HSE06 run on Sr3AsP2 (space group P-62m) finished: magnetic moment per atom = 0.00 μB per atom
r²SCAN run on F7Lu2Na (space group R-3m, #166) finished: magnetic moment per atom = 0.00 μB per atom
PBEsol run on CScTa (space group P-3m1, #164) finished: magnetic moment per atom = 0.00 μB per atom
r²SCAN+U run on Cs3F7Ni2 (space group I4/mmm, #139) finished: magnetic moment per atom = 0.00 μB per atom
r²SCAN+rVV10 run on CsMnSe3Sm (space group Cmcm, #63) (remark: 4f moments left out) finished: magnetic moment per atom = 0.00 μB per atom
PBEsol run on La3SbSe2 (space group Immm, #71) finished: magnetic moment per atom = 0.00 μB per atom
r²SCAN run on CCr2PrSi2 (space group P4/mmm, #123) (remark: 4f moments left out) finished: magnetic moment per atom = 0.00 μB per atom
r²SCAN+U+rVV10 run on AlCrCl6 (space group C2) (remark: the magnetic order is undecided) finished: magnetic moment per atom = 0.38 μB per atom
r²SCAN run on LiAlSe2 (space group Pna21) finished: magnetic moment per atom = 0.00 μB per atom
r²SCAN run on Ni2Rh (space group Immm) finished: magnetic moment per atom = 0.87 μB per atom
r²SCAN run on Nb2SeTe2 (space group P21/m, #11) finished: magnetic moment per atom = 0.00 μB per atom
r²SCANh run on pseudobrookite O5Sc2Ti finished: magnetic moment per atom = 0.00 μB per atom
r²SCAN run on Sc2AlSi2 (space group P4/mbm) finished: magnetic moment per atom = 0.00 μB per atom
r²SCAN run on Fe7InN2 (space group Fm-3m, #225) finished: magnetic moment per atom = 1.76 μB per atom
r²SCAN run on Ni3Sn-type CdMg3 finished: magnetic moment per atom = 0.00 μB per atom
r²SCAN run on β-Ta (space group P42/mnm) finished: magnetic moment per atom = 0.00 μB per atom
r²SCAN run on CuF4Sr (space group I4/mcm, #140) finished: magnetic moment per atom = 0.00 μB per atom
rev-vdW-DF2 run on silver nitrate (AgNO3) (space group R3c, #161) finished: magnetic moment per atom = 0.00 μB per atom
r²SCAN run on CdCu2Se4Si (space group P-42m, #111) finished: magnetic moment per atom = 0.00 μB per atom
r²SCAN run on Mo6O17Tl (space group P-3m1, #164) finished: magnetic moment per atom = 0.00 μB per atom
r²SCAN run on AuIrLa2 (space group P21/m, #11) finished: magnetic moment per atom = 0.00 μB per atom
r²SCAN run on As3S4Y8 (space group C2/m, #12) finished: magnetic moment per atom = 0.00 μB per atom
HSE06 run on As2K2Pd (space group Cmcm, #63) finished: magnetic moment per atom = 0.00 μB per atom
r²SCAN+rVV10 run on GaNd2Se (space group Cmcm, #63) (remark: 4f moments left out) finished: magnetic moment per atom = 0.00 μB per atom